Calculated properties

compound	case	functional	remark	result
initially bare amorphous HfO2 surface at an adsorbed HCl coverage of 2.5 nm⁻²	1.20 nm² cell	r2SCAN+rVV10	a rebuilt layer, which a real surface needn't reach; one patch of a glass that a learned potential made	E_v of the slab's upper half relative to E_vac -6.92 eV; LUMO level of the upper half of the slab relative to vacuum -2.69 eV
vacancy of S beside a vacancy of S across the layer in free-standing monolayer SnS (puckered)	-	r2SCAN+rVV10 + SOC	such values missed their lab check	donor level (+/0) above E_v 0.55 eV; donor level (+/0) below E_c 1.24 eV; absolute (+1/0) transition level (vacuum level = 0) -4.41 eV; acceptor level (0/−) above E_v 1.42 eV; acceptor level (0/−) below E_c 0.37 eV; absolute (0/-1) transition level (vacuum level = 0) -3.54 eV
Si3Ge (P-4m2) with As on 2.08% of the Si sites (7.5×10²⁰ cm⁻³)	ordered alloy, periodic array of neutral dopants, site beside 2 Si and 2 Ge, at the undoped r2SCAN lattice, site symmetry mm2, no spin-orbit coupling	HSE06 on r2SCAN geometries	this method missed its lab check; another form is close in energy, and other methods may prefer it	calculated E_g(doped) − E_g(undoped), taken between host-like band edges -0.015 eV
wurtzite AlN with 8.33% Zn and 8.33% Zr on the cation sublattice	(0001) film at -2% biaxial strain, one quasi-random Al40Zn4Zr4N48 cell, single domain	DFT (LDA)	the same calculation in r2SCAN+rVV10 missed its lab check	out-of-plane d33,f of a substrate-clamped film 4.26 pm/V